Q: What does RPBE give for the Σ73 (11 5 0)[001] symmetric tilt grain boundary in bcc Mo (remark: the same calculation in r2SCAN missed its lab check)?
A: The grain boundary energy is 2.061 J/m².

Task: estimate the r2SCAN meta-GGA result for the Σ = 11 (113) symmetrical [1-10] tilt boundary in f.c.c. copper (remark: this method missed its lab check).
Answer: grain boundary energy 0.348 J/m² and excess volume per area 0.14 Å